DFT results

[PBEsol] CaAg (Cmcm, No. 63): intrinsic resistivity at 300 K = 10.1 uOhm cm
[PBEsol] MgMnPt2 (Pmmm, No. 47), uniaxially strained by +0.75% along [110]: magnetic moment per atom = 0.00 μ_B/atom
[HSE06] Nb2Pd (Fmmm, No. 69), +0.5% equibiaxial strain in (100): mean atomic volume = 16.6 A^3/atom
[LDA] D022 NbAl3 (I4/mmm), -2.4% biaxial strain in the (110) plane: mean atomic volume = 14.7 A^3/atom